First-principles data

h-boron nitride, hydrogen–vacancy complex (H<sub>i</sub>–Va<sub>B</sub>), at the measured lattice, charge -2, atom: B with 4 N at 1.53 to 1.64 Å, 3.0 Å from the defect | r²SCAN | ground-state Bader charge of B: 2.24 e | change in B Bader charge relative to the perfect crystal: 0.02 e